Simulation summary

cubic ScMnCo$_4$ [F$\bar{4}$3m], same cell size and shape as YMnCo$_4$ / LDA+U+SOC / calculated E$_g$: 0.0 eV
trigonal W$_3$MoSe$_2$Te$_6$ [P3m1] / PBEsol+DMFT / max. long-lived d moment (PM state): 0.039 Bohr magnetons / largest instantaneous d-shell magnetic moment: 1.774 Bohr magnetons
rhombohedral KBa$_2$InBr$_6$ [R3] / B1WC / calculated E$_g$: 4.6 eV
orthorhombic AlAsO$_4$ (aluminum arsenate) [Cmmm] / vdW-DF-cx / effective mass of electrons: 0.31 mₑ